Calculations on ordered Mg0.5Cd0.5Br2 in R-3m with HSEsol yield a calculated band gap of 4.5 eV.

With DFT-HSE06, we obtain for Sr3HgGa8(SeO3)16 in P1 a calculated band gap of 4.2 eV.

In the lab, Sb2S3 (Pnma) shows a band gap of 1.72 eV (stibnite). With G0W0 with spin-orbit coupling, we obtain for stibnite antimony sulfide a calculated band gap of 1.9 eV.

Calculations on Bi15SbO24 in P1 with r²SCANh yield a calculated band gap of 3.2 eV.

With HSEsol, we obtain for Cs8Sm7ScGe8Se32 in P1 (remark: 4f levels left out) a calculated band gap of 2.5 eV.

Calculations on Cd31MnSe32 in P-1 with DFT-r2SCAN yield a calculated band gap of 0.1 eV.

Calculations on calcite calcium carbonate in R-3c with DFT-HSE06 yield a calculated band gap of 7.2 eV.

Calculations on zirconium oxide phosphate (Zr2O(PO4)2) in Cmce with DFT-HSE06 yield a calculated band gap of 6.1 eV.

Calculations on Y3In5O12 in Ia-3d with DFT-r2SCAN yield a calculated band gap of 2.5 eV.

Calculations on Bi2OTe2 in P4/nmm with DFT-HSE06 yield a calculated band gap of 0.8 eV.

Calculations on NaInSi2O6 clinopyroxene with DFT-HSE06 yield a calculated band gap of 5.6 eV.

Experimentally, B6As (R-3m) has a band gap of 3.2 eV. With r²SCAN+rVV10, we obtain for boron subarsenide (B6As) a calculated band gap of 2.9 eV.

Calculations on LiTaTeO6 in R3 with r²SCAN+rVV10 yield a calculated band gap of 3.3 eV.

Calculations on Hf3SnO8 in P2 with DFT-HSE06 yield a calculated band gap of 5.5 eV.

With DFT-r2SCAN, we obtain for GdNi2Sn in P6_3/mmc a calculated band gap of 0.0 eV.

Calculations on Ag4CdGe2S7 in Cc with r²SCAN+rVV10 yield a calculated band gap of 1.2 eV.

Calculations on MgAl2Se4 in R-3m with HSE06+D3 yield a calculated band gap of 2.3 eV.

Calculations on Mg2SbN3 in C2/m (non-spin-polarized) with DFT-r2SCAN yield a calculated band gap of 2.8 eV.

Measurements on BaTiO3 (Pm-3m) find a band gap of 3.41 eV (thermal gap from high-temperature equilibrium conductivity (above 600 C), conductivity minimum vs PO2). Calculations on cubic BTO with DFT-HSE06 yield a calculated band gap of 3.3 eV.

Calculations on Pb2Te3O8 in Cmcm with DFT-HSE06 yield a calculated band gap of 4.1 eV.

With DFT-r2SCAN, we obtain for La2Pd6Zn in P-3m1 a calculated band gap of 0.0 eV.

In the lab, Mg3V2O8 (Cmce) shows an optical gap of 3.85 eV (fundamental absorption boundary, optical absorption). With r²SCAN+U, we obtain for magnesium orthovanadate (Mg3V2O8) in Cmce a calculated band gap of 3.7 eV.

With DFT-HSE06, we obtain for Ba2InAlO5 in P6_3/mmc a calculated band gap of 3.4 eV.

With DFT-HSE06, we obtain for ordered In0.5Al0.5O in Pbca a calculated band gap of 1.2 eV.

Calculations on DySbTe3 in R3m with HSE06+D3 (remark: 4f levels left out) yield a calculated band gap of 0.8 eV.

Calculations on Ne63Cu in Fm-3m with rev-vdW-DF2 yield a calculated band gap of 0.9 eV.

Calculations on CuAu-ordered Ga0.5Al0.5As with an optimally tuned hybrid with spin-orbit coupling yield a calculated band gap of 1.9 eV.

With G0W0 with spin-orbit coupling, we obtain for ZnIn2SnO6 in R3 a calculated band gap of 3.3 eV.

With DFT-HSE06, we obtain for K16ZrSi7Se8S16 in Cm a calculated band gap of 3.3 eV.

With evGW0, we obtain for Zr5Ti7O24 in Pc a calculated band gap of 5.4 eV.

With DFT-r2SCAN, we obtain for Ti8BN7 in Fm-3m (non-spin-polarized) a calculated band gap of 0.0 eV.

Calculations on potassium manganate (K2MnO4) in Pnma with DFT-HSE06 yield a calculated band gap of 1.8 eV.